PBEsol on HSE06 geometries run on rock-salt magnesium oxide, Ti at the Mg position complexed with an O vacancy (Ti_Mg–V_O), charge +1, spin 1/2, about C2v symmetry, nucleus: Ti with 5 O at 2.01 to 2.13 Å, part of the defect and with the most spin (remark: transition-metal guests' couplings missed their lab check; the orbital term is left out, and may be large) finished: dipolar hyperfine constant T for ⁴⁷Ti (A∥ = a_iso + 2T) = 15.1 MHz
DFT-r2SCAN run on C (space group Fd-3m), interstitial C, charge -2, Cs symmetry (remark: the structure may be metastable in r2SCAN) finished: minimum C-C bond distance at the defect site = 1.331 angstrom, net integrated spin magnetization = 0 μ_B
DFT-r2SCAN run on amorphous In-Ga-Zn oxide (In:Ga:Zn = 1:3:6), O atom (bonded to 1 In, 1 Ga and 2 Zn; 2.79 Å from the defect) at interstitial H (charge -1; as H on metal; nearest metals Zn at 1.6 Å, Zn at 1.8 Å, Ga at 2.5 Å, Zn at 3.1 Å and In at 3.2 Å) (remark: such values missed their lab check; a learned potential made the glass; usually not the lowest form at this charge) finished: nuclear quadrupole coupling constant C_Q of ¹⁷O = 1.56 MHz, quadrupolar asymmetry = 0.73
DFT-PBEsol run on 8-formula-unit perovskite SrHfO3 cell containing 1 In and 1 Nb in place of Hf atoms, lowest arrangement found, stress-free, space group P-1, pseudocubic axes a ≤ b ≤ c, single domain at 0 K and fixed strain (remark: the same calculation in r2SCAN+rVV10 missed its lab check) finished: min. principal dielectric constant (static) = 28.3, intermediate principal static relative permittivity = 37.7, largest principal zero-frequency dielectric constant = 39.5
r2SCAN ΔSCF run on HfZrO4 (space group Pc), N on O's site next to Si on Hf's site, polar orthorhombic phase, Hf and Zr in alternate (001) planes, charge +3, on the O site with 2 Hf at 2.04 to 2.13 Å and 1 Zr at 2.17 Å, atom: N with 2 O at 1.46 to 1.47 Å and 1 Si at 1.81 Å, part of the defect (remark: such values missed their lab check) finished: N 1s XPS chemical shift vs. N on the O site (q = -1) = 6.28 eV, initial-state N 1s binding-energy shift with respect to the N_O defect with charge -1 = 5.56 eV, N 1s XPS shift due to final-state effects (referenced to nitrogen substituting for oxygen in the -1 charge state) = 0.72 eV
r2SCAN+rVV10 run on initially clean, unterminated 4H-SiC(11-20) after adsorbing 11.2 nm⁻² of F, 1.07 nm² cell (remark: a rebuilt layer, which a real surface needn't reach) finished: mean Bader charge of lifted surface Si bonded to 3 F from the added atoms, before modification = 2.76 e, mean q_Bader(Si) after modification, lifted surface Si bonded to 3 added F atoms = 3.28 e
RPBE on r2SCAN geometries run on osmium (space group #194), Li solute (remark: the same calculation in r2SCAN missed its lab check on differences between solutes) finished: Q_vac (equilibrium, from the most stable site) = 5.50 eV
r2SCAN with HSE06 band edges run on Si2CN4 (space group Aea2), interstitial K, with the pure elements as reservoirs (remark: a lower state may be missing; not checked against measurements) finished: formation energy (EF = Eg/2) = -0.98 eV, most stable charge state with the Fermi level at midgap = 1 e
PBE0-D3(BJ)/SMD//B3LYP-D4 run on the aqueous oxidation of the Si-Si bond of SiH2(SiH3)-SiH3 (a cluster model of silicon) by H2O2, 4 further explicit waters, etchant at 1 mol/L, an alternative to the lowest path found, multistep oxidation (remark: this method missed its lab check; a structure keeps a stray imaginary mode) finished: Gibbs free energy barrier at 25 °C (largest rise from the reactants or any preceding minimum) = 113.1 kJ/mol
optB88-vdW on rev-vdW-DF2 geometries run on bare Co(0001) substrate, ordered monolayer of the phosphonic acid C18H39O3P (R-PO(OH)2 → RPO3H* + ½ H2, R = octadecyl), 4.76 molecules per nm², 1 per cell (remark: not checked against measurements; uncertain by about 0.2 μB) finished: spin moment change Δms of the FM slab on coating = 0.0 μB per molecule
DD-PBE0 on HSE06 geometries run on beta-silicon nitride, Hf at the Si position complexed with a N vacancy (Hf_Si–V_N), charge -2, spin 1/2, on the N site with 3 Si at a mean 1.74 Å, about Cs symmetry, nucleus: Si with 4 N at 1.68 to 1.75 Å, 3.29 Å from the atom with the most spin finished: atomic spin population (Voronoi partitioning) = 0.008 electrons
optB88-vdW//rev-vdW-DF2 run on CH4 adsorbed on Sc/Si-terminated ScSi(010) (axes c < a < b) (remark: the same calculation in rev-vdW-DF2 missed its lab check on binding energies) finished: Gibbs adsorption energy within the harmonic approximation at 200 °C and 10 Pa = 0.61 eV, Gibbs adsorption energy within the harmonic approximation at 300 °C and 10 Pa = 0.79 eV, Gibbs adsorption energy within the harmonic approximation at 400 °C and 10 Pa = 0.96 eV
PBEsol on r2SCAN geometries run on interstitial Ga in amorphous Ta4N, relaxed from the largest voids, mean over sites (remark: not checked against measurements; a learned potential made the glass) finished: solution energy relative to bulk Ga = -0.70 eV
r2SCAN+rVV10 run on unpassivated Si0.5Ge0.5(100), p(2×2) buckled-dimer reconstruction, etch step (*Ge)2(*SiCl)GeCl → (*Ge)2GeCl2 + *Si (Cl moving from its neighbour; once the site has reacted with 1 Cl2), 1.22 nm² cell (remark: this method missed its lab check on barriers; one random arrangement of the alloy; other bonds change too; the product isn't quite the equation's) finished: reverse barrier = 1.70 eV
DFT-r2SCAN run on a-InZnO (In:Zn = 1:2), O atom (bonded to 2 In and 2 Zn; 3.02 Å from the defect) at an O vacancy (charge +2; the missing O was bonded to 3 In and 1 Zn; nearest metals In at 2.2 Å, Zn at 2.2 Å, In at 2.5 Å, In at 2.5 Å and Zn at 3.2 Å) (remark: such values missed their lab check; a learned potential made the glass; includes a lasting rearrangement of the glass) finished: nuclear quadrupole coupling constant C_Q of ¹⁷O = -4.00 MHz, quadrupolar asymmetry = 0.13
PBEsol on r2SCAN geometries run on amorphous Ti42Si8N50 with one Ti atom replaced by Al, mean over sites (remark: not checked against measurements; a learned potential made the glass; only 2 sites gave a value; sites were chosen for an easy hop of the host's atom) finished: binding energy to a neighboring Ti vacancy (positive = attractive) = 0.19 eV
DFT-HSE06 run on O interstitial near where Al2O3 meets the (0001) face of GaN, 0.2 Å into the amorphous Al2O3 from interface 2, the N face, (000-1), of GaN against Al2O3, bonded to 3 Al at charge 0, bonded to 4 Al at charge -2 (remark: one site in one model; the defect moves or rebonds away from this site; its depth differs with its charge; this method missed its lab check) finished: E(0/-2) − EV, with EV of GaN = 2.03 eV, trap depth below the GaN conduction band edge, 0/-2 transition = 1.18 eV, 0/-2 trap level above the valence band edge of amorphous Al2O3 = 3.28 eV, trap depth below the conduction band of amorphous Al2O3, 0/-2 transition = 2.16 eV
DFT-r2SCAN run on a-GaZnO (Ga:Zn = 1:1), O atom (bonded to 2 Ga and 1 Zn; 3.72 Å from the defect) at an O vacancy (charge +2; the missing O was bonded to 3 Ga; nearest metals Ga at 1.8 Å, Ga at 1.8 Å, Ga at 2.3 Å, Zn at 3.3 Å and Zn at 3.4 Å) (remark: not checked against measurements; a learned potential made the glass; includes a lasting rearrangement of the glass; without the cell's charged background, about 0.2 eV higher per unit of positive charge; with the core hole its sign may differ) finished: initial-state O 1s binding energy relative to the average for oxygen in the defect-free film = -0.18 eV, initial-state chemical shift of the O 1s XPS binding energy from the same atom's defect-free value = -0.05 eV
DFT-HSE06 run on amorphous Al2O3 on amorphous SiO2, O atom (bonded to 1 H at 0.96 Å, 1 Si at 1.71 Å and 1 Al at 1.83 Å; bonded to the added H; 0.4 Å into the amorphous Al2O3 from the interface) at an O vacancy with added 2 H (charge +2; 0.4 Å into the amorphous Al2O3 from the interface) in a stack (remark: one small model of the interface; includes a wider rearrangement of the stack) finished: ground-state intrinsic atomic orbital charge q_IAO of O = -0.76 e
r2SCAN+rVV10 run on W(110), with half a layer of O in threefold hollows (2×1), surface W atom (bonded to O and 10 W, and to N of the adsorbate; 1.0 Å below the adsorbate-free surface's top heavy atom; one of 2 alike) beside the adsorbed product of the step Hf(NMe2)4 → Hf(NMe2)3* + NMe2*, coverage 0.88 per nm² (remark: the product may have lower forms) finished: W-O bond distance = 2.21 angstrom, W-W bond length (min) = 2.61 angstrom, d_max(W–W) = 3.35 angstrom, W–N bond length to the adsorbate = 2.41 angstrom
ωB97M-V//ωB97X-D3(BJ) run on the reactant complex of the gas-phase protolysis RuOF4 + (CH3)2NNH2 → RuO(CH3N(CH3)NH)F3 + HF, singlet (remark: not checked against measurements) finished: ΔH(298 K) relative to separated reactants = -122.0 kJ/mol
ωB97M-V/C-PCM//B3LYP-D4 run on the aqueous cleavage of the Si-O bond of Si(OH)2-O in the ring Si(OH)2O(SiH2O)2 (a cluster model of strained SiO2) by HF with HCl, 3 further explicit waters, etchant at 1 mol/L, its parts already together, associative path (remark: this method missed its lab check) finished: Gibbs free energy barrier at 25 °C (largest rise from the reactants or any preceding minimum) = 63.3 kJ/mol, log10 of the per-bond transition state theory rate in s⁻¹ at 25 °C with 1 M preformed etchant complex = 1.7
r2SCAN with a full core hole run on a-InGaZnO (In:Ga:Zn = 10:1:1), O atom (neighbours Zn at 1.92 Å (which has 4 O), In at 2.06 Å (5 O), In at 2.14 Å (6 O)), defect-free, quenched sample 3, rearranged to a lower form, 1 eV broadening, energy scale calibrated to ZnO's measured peak (remark: not checked against measurements; a learned potential made the glass) finished: σ_peak (O K-edge absorption, 1st of 4 peaks) = 0.84 Mb, cross section at the 2nd of 4 maxima in the O K-edge NEXAFS = 0.82 Mb, O K-edge NEXAFS cross section at the 3rd of 4 maxima = 0.84 Mb, σ_abs at the 4th of 4 O K-edge maxima = 0.41 Mb
r2SCAN+rVV10//rev-vdW-DF2 run on EtCp* + O* → cyclo[C(CHCH3)CHCHCHCH]* + OH* on Rh(100) (remark: not checked against measurements) finished: ΔE of reaction with adsorbates at infinite separation = -0.55 eV